Computed values

- monoclinic HfO2(001) hydroxylated to 7.6 bridged OH groups/nm², C atom (in C4HF6; bonded to 2 F and C) of reacted hexafluorobutadiene (turned into C4HF6 (with H from the slab, on Hf and O)), coverage 0.95 per nm²: r2SCAN ΔSCF on r2SCAN+rVV10 geometries (remark: not checked against measurements; other products may be lower; less sure, as electrons probably drifted into a level that the hole pulls down) core-level C 1s binding-energy shift (relative to C bonded to 2 F and C in gaseous C4F6) -0.68 eV, final-state (screening) part of the C 1s shift (relative to C bonded to 2 F and C in gaseous C4F6) -0.90 eV
- amorphous Al2O3 with a surface OH density of 7.2 nm⁻², C atom (bonded to 2 H, N and C) of intact adsorbed EtNH2, coverage 0.90 per nm²: PBEsol ΔSCF on r2SCAN+rVV10 geometries (remark: not checked against measurements; one small patch, and a learned potential made the glass; the surface is metastable, as it has a lower form) core-level C 1s binding-energy shift (relative to C bonded to 2 H, N and C in gaseous EtNH2) 0.10 eV
- clean In0.5Ga0.5As(110), C atom (bonded to 3 H and C) of intact adsorbed EtSH, coverage 0.69 per nm²: HSE06 ΔSCF on r2SCAN+rVV10 geometries (remark: not checked against measurements; the alloy is an ordered stand-in) core-level C 1s binding-energy shift (relative to C bonded to 3 H and C in gaseous EtSH) -0.71 eV
- β-Si3N4 (0001) surface without adsorbates, C atom (in C5H16NSi2; bonded to 3 H and Si; one of 5 alike) of reacted SiMe3(NHSiMe3) (split into C5H16NSi2 (on N and Si) and CH3 (on Si)), coverage 0.67 per nm²: r2SCAN ΔSCF on r2SCAN+rVV10 geometries (remark: not checked against measurements; the surface is metastable, as it has a lower form; other products may be lower) core-level C 1s binding-energy shift (relative to C bonded to 3 H and Si in gaseous SiMe3(NHSiMe3)) 0.36 eV, initial-state part of the C 1s shift (relative to C bonded to 3 H and Si in gaseous SiMe3(NHSiMe3)) 1.45 eV, final-state (screening) part of the C 1s shift (relative to C bonded to 3 H and Si in gaseous SiMe3(NHSiMe3)) -1.09 eV
- dehydrated amorphous SiO2 with strained, exposed Si sites and 1.4 free OH/nm², C atom (in C6H16HfN2; bonded to 3 H and N; C-N 1.44 Å) of reacted Hf(NEtMe)4 (split into C6H16HfN2 (on O and Si) and 2 × C3H8N (on Si)), coverage 0.69 per nm²: PBEsol ΔSCF on r2SCAN+rVV10 geometries (remark: not checked against measurements; one small patch, and a learned potential made the glass; the surface is metastable, as it has a lower form; other products may be lower) core-level C 1s binding-energy shift (relative to C bonded to 3 H and N in gaseous Hf(NEtMe)4, a mean over 4 such atoms) 0.48 eV
- adsorbate-free Mo(110), C atom (bonded to H, 2 C and Hf, and to Mo of the surface) of intact adsorbed Hf(MeCp)2Me(OMe), coverage 0.65 per nm²: r2SCAN ΔSCF on r2SCAN+rVV10 geometries (remark: not checked against measurements; partly dissociated, with a bond stretched by over 18%; at best metastable, as a reacted form is lower) core-level C 1s binding-energy shift (relative to C bonded to H, 2 C and Hf in gaseous Hf(MeCp)2Me(OMe), a mean over 4 such atoms, after adding the adsorbate-free surface's work function) -0.39 eV, initial-state part of the C 1s shift (relative to C bonded to H, 2 C and Hf in gaseous Hf(MeCp)2Me(OMe), a mean over 4 such atoms, after adding the adsorbate-free surface's work function) 1.97 eV, final-state (screening) part of the C 1s shift (relative to C bonded to H, 2 C and Hf in gaseous Hf(MeCp)2Me(OMe), a mean over 4 such atoms, after adding the adsorbate-free surface's work function) -2.36 eV
- bare Ge(100), with buckled dimers (p(2×2)), C atom (bonded to H and 2 C; one of 2 alike) of intact adsorbed thiophene, coverage 0.78 per nm²: PBEsol ΔSCF on r2SCAN+rVV10 geometries (remark: not checked against measurements; less sure, as electrons probably drifted into a level that the hole pulls down) core-level C 1s binding-energy shift (relative to C bonded to H and 2 C in gaseous thiophene) -1.49 eV
- hydroxylated wurtzite ZnO(0001) surface with 5.6 OH per nm² in bridge sites, C atom (in C4H9O; bonded to O and 3 C) of the adsorbed product of the step OH* + tBuOH → OtBu* + H2O, coverage 0.92 per nm²: HSE06 ΔSCF on r2SCAN+rVV10 geometries (remark: not checked against measurements; the slab has an unscreened polarization field; the product may have lower forms) core-level C 1s binding-energy shift (relative to C bonded to O and 3 C in gaseous tBuOH) -2.20 eV
- adsorbate-free Ir(111), C atom (bonded to 3 H and C; one of 4 alike) of intact adsorbed Hf(NEtMe)4, coverage 0.63 per nm²: RPBE ΔSCF on r2SCAN+rVV10 geometries (remark: not checked against measurements; the hole is probably overscreened in this small cell; a charge-transfer final state, so the main line may lie higher) core-level C 1s binding-energy shift (relative to C bonded to 3 H and C in gaseous Hf(NEtMe)4, after adding the adsorbate-free surface's work function) 0.44 eV
- hydroxylated monoclinic ZrO2(-111), with 4.5 bridging OH per nm², C atom (bonded to O, and to Zr of the surface) of intact adsorbed CO, coverage 0.75 per nm²: PBEsol ΔSCF on r2SCAN+rVV10 geometries (remark: not checked against measurements; less sure, as electrons probably drifted into a level that the hole pulls down) core-level C 1s binding-energy shift (relative to C bonded to O in gaseous CO) -3.34 eV
- Si0.5Ge0.5(100)-(2×1), with one Cl on each dimer atom, C atom (in C2H6Al; bonded to 3 H and Al; one of 2 alike) of reacted AlMe3 (split into C2H6AlCl (with Cl from the slab, on Cl) and CH3 (on Si)), coverage 0.82 per nm²: PBEsol ΔSCF on r2SCAN+rVV10 geometries (remark: not checked against measurements; one random arrangement of the alloy; other products may be lower) core-level C 1s binding-energy shift (relative to C bonded to 3 H and Al in gaseous AlMe3) -1.01 eV
- adsorbate-free Ru(0001), C atom (bonded to H and 2 C, and to Ru of the surface; one of 3 alike) of intact adsorbed ZrCp(NMe2)3, coverage 0.99 per nm²: PBEsol ΔSCF on r2SCAN+rVV10 geometries (remark: not checked against measurements; partly dissociated, with a bond stretched by over 18%) core-level C 1s binding-energy shift (relative to C bonded to H, 2 C and Zr in gaseous ZrCp(NMe2)3, after adding the adsorbate-free surface's work function) -0.42 eV
- bare W(110), C atom (in C2H5; bonded to 2 H and C, and to 3 W of the surface; one of 2 alike) of the adsorbed product of the step ZnEt* → Zn* + Et* (earlier: ZnEt2 dissociates at its bond to Et), coverage 0.88 per nm²: r2SCAN ΔSCF on r2SCAN+rVV10 geometries (remark: not checked against measurements; the product may have lower forms) core-level C 1s binding-energy shift (relative to C bonded to 3 H and C in gaseous ZnEt2, after adding the adsorbate-free surface's work function) -0.61 eV, initial-state part of the C 1s shift (relative to C bonded to 3 H and C in gaseous ZnEt2, after adding the adsorbate-free surface's work function) 2.94 eV, final-state (screening) part of the C 1s shift (relative to C bonded to 3 H and C in gaseous ZnEt2, after adding the adsorbate-free surface's work function) -3.55 eV
- clean (101)-oriented anatase-type TiO2 surface, C atom (bonded to H and 2 C; one of 3 alike) of intact adsorbed pyridine, coverage 0.86 per nm²: PBEsol ΔSCF on r2SCAN+rVV10 geometries (remark: not checked against measurements) core-level C 1s binding-energy shift (relative to C bonded to H and 2 C in gaseous pyridine, a mean over 3 such atoms) 0.01 eV
- clean GaAs(110), C atom (in C2H6Al; bonded to 3 H and Al; C-Al 1.95 Å) of the adsorbed product of the step AlMe3 → AlMe2* + Me*, coverage 0.74 per nm²: HSE06 ΔSCF on r2SCAN+rVV10 geometries (remark: not checked against measurements; the product may have lower forms) core-level C 1s binding-energy shift (relative to C bonded to 3 H and Al in gaseous AlMe3) -1.16 eV
- beta-gallia, C–Hf defect pair (C_O–Hf_Ga), charge -1, on the Ga site with 6 O at 1.94 to 2.08 Å and the O site with 4 Ga at 1.87 to 2.08 Å, atom: C with 3 Ga at 1.86 to 1.97 Å and 1 Hf at 2.10 Å, part of the defect: r2SCAN ΔSCF (remark: such values missed their lab check; less sure, as charge may have moved towards the hole) core-level C 1s binding-energy shift (relative to interstitial C at charge +4) -11.76 eV, final-state (screening) part of the C 1s shift (relative to interstitial C at charge +4) -1.18 eV
- bare Cu(100), C atom (bonded to O and 2 C, and to Cu of the surface; C-O 1.44 Å, C-C 1.47 to 1.51 Å, C-surface Cu 2.00 Å) of intact adsorbed hexafluoroacetylacetone (enol), coverage 0.99 per nm²: RPBE ΔSCF on r2SCAN+rVV10 geometries (remark: not checked against measurements) core-level C 1s binding-energy shift (relative to C bonded to O and 2 C in gaseous Hhfac, 1.31, 1.36 and 1.52 Å from its heavy neighbours, after adding the adsorbate-free surface's work function) -4.21 eV
- clean NiAl(110), C atom (in a molecule with no bond to the surface; bonded to H, 2 C and Pt; one of 4 alike) of intact adsorbed Pt(MeCp)Me3, coverage 1.08 per nm²: RPBE ΔSCF on r2SCAN+rVV10 geometries (remark: not checked against measurements) core-level C 1s binding-energy shift (relative to C bonded to H, 2 C and Pt in gaseous Pt(MeCp)Me3, a mean over 4 such atoms, after adding the adsorbate-free surface's work function) -0.84 eV
- bare CoSi2(111), ending in a Si-Co-Si trilayer, C atom (bonded to H and 2 C, and to Si and Co of the surface) of intact adsorbed NiCp2, coverage 0.91 per nm²: RPBE ΔSCF on r2SCAN+rVV10 geometries (remark: not checked against measurements; partly dissociated, with a bond stretched by over 18%) core-level C 1s binding-energy shift (relative to C bonded to 4 H in gaseous CH4, after adding the adsorbate-free surface's work function) -1.35 eV
- 2×1-reconstructed Si(100) slab with both atoms of every dimer singly H-terminated, C atom (in C13H17HfO; bonded to 3 H and C; 3.8 Å above the adsorbate-free surface's top heavy atom) of the adsorbed product of the step Si-H* + Hf(MeCp)2Me(OMe) → Si-Hf(MeCp)2(OMe)* + CH4, coverage 0.85 per nm²: HSE06 ΔSCF on r2SCAN+rVV10 geometries (remark: not checked against measurements; the product may have lower forms) core-level C 1s binding-energy shift (relative to C bonded to 3 H and C in gaseous Hf(MeCp)2Me(OMe)) -0.34 eV
- SiO2 on (11-20)-oriented SiC (4H polytype), C atom (bonded to 4 Si at 1.83 to 1.90 Å; 3.1 Å from the defect's centre; 2.2 Å into the 4H-SiC from the interface) at Si on C's site (charge 0; 3.7 Å into the 4H-SiC from the interface) in a stack: PBEsol ΔSCF on HSE06 geometries (remark: atoms' shifts narrowly missed their lab check; one small model of the interface) core-level C 1s binding-energy shift (relative to the mean line inside the 4H-SiC without the defect) -0.02 eV, initial-state part of the C 1s shift (relative to the mean line inside the 4H-SiC without the defect) -0.08 eV, final-state (screening) part of the C 1s shift (relative to the mean line inside the 4H-SiC without the defect) 0.06 eV